Computed values

* rhombohedral zirconium(I) chloride (R-3m, No. 166): optB86b-vdW isolated-layer ionization energy IE (work function if metallic) 4.00 eV, work function difference ΔΦ between the two faces of a free-standing layer 0.00 eV, computed band gap increase from bulk to freestanding monolayer 0.00 eV, net magnetic moment per unit area of a freestanding monolayer 0 μB per nm², exfoliation energy per unit area 20.2 meV/Å^2